Simulation summary

- In3AlAs2Sb2 (space group P1), neutral Sb-on-In antisite (site 2 of 3), 32-atom cell: PBEsol calculated gap between filled and empty levels 0.000 eV
- MnCoSi2 (space group C2/m): r2SCAN lattice constant a 5.442 Å, lattice constant b 5.441 Å, lattice constant c 2.792 Å, density 6.832 g/cm³, mean distance to the nearest neighbour 2.376 Å, mean distance from Co to its 8 nearest neighbours 2.377 Å
- NaLiZnO2 (space group C2/m), (1 0 0) facet, 15.8 Å thick film: HSE06 ionization potential 5.0 eV
- Ta2NbRu2Cu (space group P4mm): PBEsol bulk modulus 232 GPa
- TaIr7 (space group Fm-3m), neutral interstitial C, periodic cell with 32 atoms: OFR2 density of states within about 0.4 eV of the Fermi level 0.713 states/eV per atom
- SrTi2Nb2O6 (space group P4/mmm), neutral Ti vacancy, pure-element reservoirs, 44-atom supercell: r2SCAN formation energy 4.9 eV
- Mo2GaC MAX phase: r2SCAN formation energy -0.2 eV/atom
- LiC12 (space group P6/mmm), sheet, 3 layers: r²SCAN+D3(BJ) cleavage energy 0.4 J/m2
- Nb5In (space group P4/mmm): PBEsol elastic constant C33 233.2 GPa, elastic constant C44 40.66 GPa, Poisson's ratio (Hill average) 0.360, longitudinal speed of sound in a polycrystal 5.143 km/s, transverse speed of sound in a polycrystal 2.407 km/s, elastic Debye temperature 307.3 K
- AgZnVO4 (space group I-4), (1 0 0) facet, 12.6 Å thick film: HISS (remark: doubtful: it includes the strain energy of another functional's geometry) surface energy 0.5 J/m2
- In4NP2As (space group Amm2), neutral antisite P on the N sublattice, periodic cell with 32 atoms: HSE06 calculated gap between filled and empty levels 0.043 eV
- NpCuPO (space group P4/nmm), (100) surface, 3.7 Å film: r²SCAN+SOC (remark: doubtful: the cells may be in different spin or electronic states, so their differences needn't come from the stated change) density of states within about 0.2 eV of the Fermi level 0.560 states/eV per atom, largest orbital moment on one atom, in size 1.307 μB
- Ti5Sb (space group Cmmm), (010) surface, 6.5 Å film: HSE06 (remark: doubtful: it includes the strain energy of another functional's geometry) surface energy 2.3 J/m2
- CaPtSi (space group P21/c): MS1 density of states within about 0.4 eV of the Fermi level 0.253 states/eV per atom
- MgFe2 (space group Fd-3m): LDA density of states within about 0.4 eV of the Fermi level 1.017 states/eV per atom, spin polarisation near the Fermi level -17.18 %, largest spin moment on one atom 1.538 μB
- TiTaMo4 (space group Cmmm), (0 1 0) facet, 4.8 Å thick film: HSE06 work function 3.5 eV
- lonsdaleite silicon, (10-11) facet, H-terminated 7.3 Å slab: GLLB-SC calculated smallest direct gap 2.125 eV [experiment: bulk Si (phase not stated): smallest direct gap 3.4 eV (4 K)]
- Hf5Ge4 (space group P63/mcm), neutral Hf vacancy (8-fold site), periodic cell with 36 atoms: TPSS density of states within about 0.4 eV of the Fermi level 0.453 states/eV per atom
- zinc sulfide (ZnS) (space group P3m1), Fe dopant on a Zn site (site 1 of 8), 1 out of 24: HSE06 (remark: doubtful: it includes the strain energy of another functional's geometry) substitution energy 0.3 eV
- TaSnSe2 (space group P63/mmc): PBEsol volume 23 Å³/atom
- Au4Cu2Li3 (space group C2/m): r2SCAN density 11.72 g/cm³, mean distance to the nearest neighbour 2.625 Å, lattice constant a 11.70 Å, lattice constant b 3.963 Å, lattice constant c 6.030 Å, β of the conventional cell 108.5 °
- In2GaP2Sb (space group Imm2): PBEsol calculated smallest direct gap 0.297 eV
- wolframite-type gallium tantalate, (0 1 0) facet, 16.7 Å thick film: LDA (remark: doubtful: it includes the strain energy of another functional's geometry) surface energy 1.6 J/m2
- Cr4ZnC2P (space group P-6m2): MACE-MPA-0 (machine-learned potential) (remark: without LO-TO splitting) highest zone-center phonon 536 cm-1
- CsLiCd3O4 (space group Cm): r2SCAN electron effective mass 0.27 m_e
- FeCo3Ga2 (space group P4/mmm), (1 0 1) facet, 5.4 Å thick film: HISS magnetic moment 1.3 μB/atom
- LaPdIn (space group P-62m), (10-10) facet, 13.1 Å thick film: HSE06 calculated band gap 0.0 eV
- HgGaTeI (space group P3m1): r²SCAN+D3(BJ) elastic constant C44 8.01 GPa, Poisson's ratio (Hill average) 0.260
- HfCrAlC (space group P-6m2): PBEsol+DMFT largest lasting moment of a d shell in the paramagnet 1.011 μB, largest instantaneous moment of a d shell 2.196 μB
- RuCo3NiAg3 (space group P1): HSE06 (remark: doubtful: it includes the strain energy of another functional's geometry) energy of mixing from RuCo4Ag3 and RuNi4Ag3 in the Cm structure -11.64 meV/atom
- Ag3Te (space group Pm-3m), Au dopant on an Ag site, 1 out of 24: AM05 (remark: doubtful: it includes the strain energy of another functional's geometry) substitution energy 0.1 eV
- PdAgS4 (space group P2/c), (0 1 0) facet, 11.6 Å thick film: HSE06 (remark: doubtful: it includes the strain energy of another functional's geometry) surface energy 0.1 J/m2